compound & system & functional & remark & result \\
\hline
α-GaN & complex formed by As replacing N and B replacing Ga, N↑ − N↓ equivalent to 0 μB at q = +2 and 1 μB at q = +1 & HISS & this method missed its lab check & (+1/+2) thermodynamic transition level above the valence band edge 0.87 eV; (+1/+2) thermodynamic transition level below the conduction band edge 3.19 eV \\
monoclinic ZrO₂ & As replacing Zr, N↑ − N↓ equivalent to 0 μB at q = +1 and 1 μB at q = 0 & DD-r²SCAN & one charge is never the lowest (negative U) & (0/+1) thermodynamic transition level above the valence band edge 3.19 eV; (0/+1) thermodynamic transition level below the conduction band edge 2.82 eV \\